Calculated properties

Q: What does hybrid DFT (HSE06) give for tetragonal Br7 Ca2 Cs3 (I4/mmm)?
A: The theoretical energy band gap is 5.63 eV.

Task: estimate the DFT (r2SCAN) result for monoclinic K1 Li1 S3 Si1 (P2_1/c).
Answer: enthalpy of formation -1.21 eV/atom

Q: What does r²SCAN+rVV10 give for rhombohedral Cl6 Ge1 Mg1 Rb2 (R-3)?
A: The mass per unit volume is 3.02 g/cm³, the ΔE vs. competing phases is 39 meV atom⁻¹ and the atomisation energy per atom is 3.44 eV/atom.

Q: What does r²SCAN+rVV10 with independent particles and G0W0's gap give for orthorhombic germanium(II) telluride (Pnma)?
A: The electronic contribution to the relative permittivity at the independent-particle level is 16.67.
As measured, GeTe (R3m) has an electronic permittivity of 37 (crystalline, degenerate p-type).